We ran r2SCAN+rVV10 on CsLuFeS3 (Cmcm) and found that its density of states effective mass for electrons is 3.1 m_0, its effective density of states in the conduction band at 300 K is 1.3e+20 cm⁻³, its energy difference from the first conduction band to the next with the same spin is 0.00 eV, its hole effective mass is 1.0 m_0, its hole density-of-states effective mass is 2.0 m_0 and its hole effective density of states (Nv) at 300 K is 6.9e+19 cm⁻³.
We ran r2SCAN+U+rVV10 on C5H12MnN2O9 (P-1) and found that its density of states effective mass for electrons is 4.1 m_0, its effective density of states in the conduction band at 300 K is 2.1e+20 cm⁻³, its energy difference from the first conduction band to the next with the same spin is 0.17 eV, its opposite-spin CB edge relative to the overall CB minimum is 0.05 eV, its hole effective mass is 24 m_0 and its hole density-of-states effective mass is 14 m_0.
When monoclinic CaAgBiTe3 (No. 11) is calculated with r2SCAN+rVV10, the density of states effective mass for electrons is 0.66 m_0, the effective density of states in the conduction band at 300 K is 1.4e+19 cm⁻³, the spacing of the two lowest CBs is 0.13 eV, the hole effective mass is 0.74 m_0, the hole density-of-states effective mass is 2.0 m_0 and the hole effective density of states (Nv) at 300 K is 7e+19 cm⁻³.
When C11H7NO6 (P-1) is calculated with r2SCAN+rVV10, the density of states effective mass for electrons is 7.9 m_0, the effective density of states in the conduction band at 300 K is 5.6e+20 cm⁻³, the spacing of the two lowest CBs is 0.10 eV, the hole effective mass is 4.9 m_0, the hole density-of-states effective mass is 6.2 m_0 and the hole effective density of states (Nv) at 300 K is 3.9e+20 cm⁻³.
We ran DFT-r2SCAN on NaBaNdGe3O9 (P212121) and found that its density of states effective mass for electrons is 0.45 m_0, its effective density of states in the conduction band at 300 K is 7.5e+18 cm⁻³, its spacing of the two lowest CBs is 0.75 eV, its hole effective mass is 21 m_0, its hole density-of-states effective mass is 14 m_0 and its hole effective density of states (Nv) at 300 K is 1.3e+21 cm⁻³.
When LiYb(CN2)2 (Pbcn) is calculated with DFT-r2SCAN, the density of states effective mass for electrons is 7.6 m_0, the effective density of states in the conduction band at 300 K is 5.2e+20 cm⁻³, the energy difference from the first conduction band to the next with the same spin is 0.00 eV, the opposite-spin CB edge relative to the overall CB minimum is 3.80 eV, the hole effective mass is 1.8 m_0 and the hole density-of-states effective mass is 1.1 m_0.
When monoclinic Sr2FeSbO6 (No. 12) is calculated with r2SCAN+U, the density of states effective mass for electrons is 2.1 m_0, the effective density of states in the conduction band at 300 K is 7.4e+19 cm⁻³, the energy difference from the first conduction band to the next with the same spin is 0.10 eV, the hole effective mass is 0.97 m_0, the hole density-of-states effective mass is 2.3 m_0 and the hole effective density of states (Nv) at 300 K is 8.5e+19 cm⁻³.
We ran r2SCAN+rVV10 on monoclinic Cs6Au2BrCl3 (No. 12) and found that its density of states effective mass for electrons is 0.73 m_0, its effective density of states in the conduction band at 300 K is 1.6e+19 cm⁻³, its spacing of the two lowest CBs is 0.12 eV, its hole effective mass is 6.9 m_0, its hole density-of-states effective mass is 9.5 m_0 and its hole effective density of states (Nv) at 300 K is 7.3e+20 cm⁻³.
When C11H21O2P (P-1) is calculated with r2SCAN+rVV10, the density of states effective mass for electrons is 14 m_0, the effective density of states in the conduction band at 300 K is 1.3e+21 cm⁻³, the spacing of the two lowest CBs is 0.10 eV, the hole effective mass is 4.7 m_0, the hole density-of-states effective mass is 6.4 m_0 and the hole effective density of states (Nv) at 300 K is 4.1e+20 cm⁻³.
When Sr5Ga6O14 (P21/c) is calculated with DFT-r2SCAN, the density of states effective mass for electrons is 0.37 m_0, the effective density of states in the conduction band at 300 K is 5.7e+18 cm⁻³, the spacing of the two lowest CBs is 1.31 eV, the hole effective mass is 13 m_0, the hole density-of-states effective mass is 13 m_0 and the hole effective density of states (Nv) at 300 K is 1.1e+21 cm⁻³.
We ran DFT-r2SCAN on cubic AcUN3 (No. 221) and found that its density of states effective mass for electrons is 7.0 m_0, its effective density of states in the conduction band at 300 K is 4.7e+20 cm⁻³, its spacing of the two lowest CBs is 0.26 eV, its hole effective mass is 0.76 m_0, its hole density-of-states effective mass is 1.5 m_0 and its hole effective density of states (Nv) at 300 K is 4.8e+19 cm⁻³.
When monoclinic RbZnInO3 (No. 11) is calculated with DFT-r2SCAN, the density of states effective mass for electrons is 0.36 m_0, the effective density of states in the conduction band at 300 K is 5.4e+18 cm⁻³, the spacing of the two lowest CBs is 2.01 eV, the hole effective mass is 1.9 m_0, the hole density-of-states effective mass is 6.2 m_0 and the hole effective density of states (Nv) at 300 K is 3.9e+20 cm⁻³.
When triclinic Cu(SCN)2 (No. 2) is calculated with r2SCAN+rVV10, the density of states effective mass for electrons is 17 m_0, the effective density of states in the conduction band at 300 K is 1.8e+21 cm⁻³, the energy difference from the first conduction band to the next with the same spin is 2.72 eV, the hole effective mass is 2.1 m_0, the hole density-of-states effective mass is 3.5 m_0 and the hole effective density of states (Nv) at 300 K is 1.7e+20 cm⁻³.
We ran DFT-r2SCAN on triclinic Li3Zr4F19 (No. 2) and found that its density of states effective mass for electrons is 13 m_0, its effective density of states in the conduction band at 300 K is 1.2e+21 cm⁻³, its spacing of the two lowest CBs is 0.04 eV, its hole effective mass is 5.8 m_0, its hole density-of-states effective mass is 11 m_0 and its hole effective density of states (Nv) at 300 K is 8.7e+20 cm⁻³.
When tetragonal SrSiP2 (No. 122) is calculated with DFT-r2SCAN, the density of states effective mass for electrons is 0.59 m_0, the effective density of states in the conduction band at 300 K is 1.1e+19 cm⁻³, the spacing of the two lowest CBs is 1.22 eV, the hole effective mass is 0.47 m_0, the hole density-of-states effective mass is 0.48 m_0 and the hole effective density of states (Nv) at 300 K is 8.3e+18 cm⁻³.
We ran r2SCAN+rVV10 on triclinic C20H16Br2CuN8S2 (No. 2) and found that its density of states effective mass for electrons is 7.0 m_0, its effective density of states in the conduction band at 300 K is 4.6e+20 cm⁻³, its energy difference from the first conduction band to the next with the same spin is 1.52 eV, its opposite-spin CB edge relative to the overall CB minimum is 1.62 eV, its hole effective mass is 24 m_0 and its hole density-of-states effective mass is 8.3 m_0.
When monoclinic KBCl4 (No. 11) is calculated with r2SCAN+rVV10, the density of states effective mass for electrons is 0.64 m_0, the effective density of states in the conduction band at 300 K is 1.3e+19 cm⁻³, the spacing of the two lowest CBs is 0.26 eV, the hole effective mass is 5.0 m_0, the hole density-of-states effective mass is 7.7 m_0 and the hole effective density of states (Nv) at 300 K is 5.3e+20 cm⁻³.
When triclinic (H3O)PF6 (No. 2) is calculated with r2SCAN+rVV10, the density of states effective mass for electrons is 0.59 m_0, the effective density of states in the conduction band at 300 K is 1.1e+19 cm⁻³, the spacing of the two lowest CBs is 2.19 eV, the hole effective mass is 13 m_0, the hole density-of-states effective mass is 12 m_0 and the hole effective density of states (Nv) at 300 K is 1.1e+21 cm⁻³.
When monoclinic Tl2ZrI4Br2 (No. 12) is calculated with r2SCAN+rVV10, the density of states effective mass for electrons is 1.7 m_0, the effective density of states in the conduction band at 300 K is 5.5e+19 cm⁻³, the spacing of the two lowest CBs is 0.23 eV, the hole effective mass is 1.0 m_0, the hole density-of-states effective mass is 2.0 m_0 and the hole effective density of states (Nv) at 300 K is 7e+19 cm⁻³.
When monoclinic CuV2O6 (No. 15) is calculated with DFT-r2SCAN, the density of states effective mass for electrons is 7.1 m_0, the effective density of states in the conduction band at 300 K is 4.7e+20 cm⁻³, the energy difference from the first conduction band to the next with the same spin is 0.96 eV, the hole effective mass is 26 m_0, the hole density-of-states effective mass is 17 m_0 and the hole effective density of states (Nv) at 300 K is 1.7e+21 cm⁻³.
When monoclinic In2AlAsSe3 (No. 8) is calculated with r2SCAN+rVV10, the density of states effective mass for electrons is 0.15 m_0, the effective density of states in the conduction band at 300 K is 1.5e+18 cm⁻³, the spacing of the two lowest CBs is 0.69 eV, the hole effective mass is 0.87 m_0, the hole density-of-states effective mass is 2.8 m_0 and the hole effective density of states (Nv) at 300 K is 1.2e+20 cm⁻³.
We ran DFT-r2SCAN on tetragonal KLiHgS2 (No. 119) and found that its density of states effective mass for electrons is 0.24 m_0, its effective density of states in the conduction band at 300 K is 2.9e+18 cm⁻³, its spacing of the two lowest CBs is 2.49 eV, its hole effective mass is 0.76 m_0, its hole density-of-states effective mass is 1.2 m_0 and its hole effective density of states (Nv) at 300 K is 3.4e+19 cm⁻³.
We ran DFT-r2SCAN on trigonal GdYO2S (No. 156) and found that its density of states effective mass for electrons is 1.4 m_0, its effective density of states in the conduction band at 300 K is 4.2e+19 cm⁻³, its energy difference from the first conduction band to the next with the same spin is 0.16 eV, its hole effective mass is 1.2 m_0, its hole density-of-states effective mass is 3.0 m_0 and its hole effective density of states (Nv) at 300 K is 1.3e+20 cm⁻³.
We ran DFT-r2SCAN on orthorhombic Cs2LiPO4 (No. 36) and found that its density of states effective mass for electrons is 0.45 m_0, its effective density of states in the conduction band at 300 K is 7.5e+18 cm⁻³, its spacing of the two lowest CBs is 0.74 eV, its hole effective mass is 6.9 m_0, its hole density-of-states effective mass is 12 m_0 and its hole effective density of states (Nv) at 300 K is 1.1e+21 cm⁻³.